Computed values

Formula & Symmetry & Case & Method & Remark & E$_{CBM}$ − E$_{SS}$ (lowest unoccupied surface state) [eV] & Average surface stress (f$_{xx}$ + f$_{yy}$)/2 (positive in tension) [N/m] \\
\hline
CuAlTe2 & I-42d & (102) surface, ending in CuAlTe2 over CuAlTe2 & r2SCAN+rVV10 & - & 0.81 & 0.5 \\
Sr$_{3}$AlN$_{3}$ & P2$_{1}$/c & (100) surface plane, 2 Sr termination above N & r2SCAN & The ionisation energy lies outside the usual range, so it may be wrong & 1.99 & 0.9 \\